crystal & symmetry & system & theory & remark & substitution energy E$_{sub}$ [eV] \\
\hline
tetragonal MgZn$_{2}$O$_{3}$ & I$\bar{4}$m2, tetragonal & substitutional Y impurity at the Mg site, biaxial ε$_{∥}$ = -2.4% on (001), doping level 1/5 & DFT-r2SCAN & - & -0.18 \\
K2Na3Br5 & I4/mmm & Cs substituting for K, 1 in 10 & DFT-r2SCAN & - & 0.41 \\
rhombohedral ordered In$_{0.5}$Ga$_{0.5}$AlO$_{3}$ & R3, rhombohedral & substitutional Sn impurity at the Al site (site 2 of 2), substituted fraction x = 1/8 & PET-OMat-S (machine-learned potential) & - & 4.69 \\
rhombohedral ordered GaTe$_{0.5}$Se$_{0.5}$ & R3m, rhombohedral & substitutional Bi impurity at the Te site, 1 in every 7, with -1% equibiaxial strain parallel to (0001) in the ordered crystal's frame & PBE+D3(BJ) & - & 1.38 \\
trigonal InGa$_{2}$P$_{2}$As & P3m1, trigonal & substitutional Se impurity at the P site (next to 3 Ga and 1 In), substituted fraction x = 1/8 & PET-OMat-S (machine-learned potential) & - & -0.08 \\
orthorhombic CoNi$_{3}$Si$_{8}$ & Cmmm, orthorhombic & substitutional Fe impurity at the Ni site (site 1 of 2), substituted fraction x = 1/6 & DFT-PBEsol & - & -0.45 \\
AlGaAs2 & I-4m2 & Ge substituting for As (next to 2 Al and 2 Ga), 1 in 16 & PET-OMat-S (machine-learned potential) & - & 1.26 \\
HfTiO4 & P21212 & Zr substituting for Hf, 1 in 4 & DFT-PBEsol & doubtful: two programs disagree under PBEsol & 0.43 \\
orthorhombic ordered Ge$_{0.5}$Si$_{0.5}$O$_{2}$ & C222$_{1}$, orthorhombic & substitutional F impurity at the O site (site 2 of 2), substituted fraction x = 1/16 & RPBE & doubtful: it includes the strain energy of another functional's geometry & 0.62 \\
D0a TaNi$_{3}$ & - & substitutional Hf impurity at the Ta site, substituted fraction x = 1/8 & DFT-r2SCAN & doubtful: it includes the strain energy of another functional's geometry & -0.36 \\
diamond cubic Si & Fd-3m & Sb substituting for Si, 1 in 32 & DFT-PBE & - & 0.99 \\
trigonal ordered CrW$_{0.5}$Mo$_{0.5}$N$_{2}$ & P3m1, trigonal & substitutional Ti impurity at the Mo site, substituted fraction x = 1/4 & TPSS & doubtful: it includes the strain energy of another functional's geometry & -2.57 \\
Ga3AlP2As2 & P1 & Pb substituting for Al, 1 in 4 & DFT-PBEsol & doubtful: it includes the strain energy of another functional's geometry & 2.39 \\
rhombohedral Cd$_{5}$ZnSe$_{6}$ & R3, rhombohedral & substitutional In impurity at the Cd site (site 2 of 3), substituted fraction x = 1/10 & AM05 & - & 0.81 \\
monoclinic ordered BiSbSe$_{1.5}$Te$_{1.5}$ & Cm, monoclinic & substitutional Pb impurity at the Bi site (next to 6 Se), substituted fraction x = 1/6 & PBEsol+D3 & doubtful: it includes the strain energy of another functional's geometry & 0.00 \\
alpha-Si$_{3}$N$_{4}$ & P31c, trigonal & substitutional Sb impurity at the Si site (site 2 of 2), substituted fraction x = 1/12 & PBE+D3(BJ) & doubtful: it includes the strain energy of another functional's geometry & 6.75 \\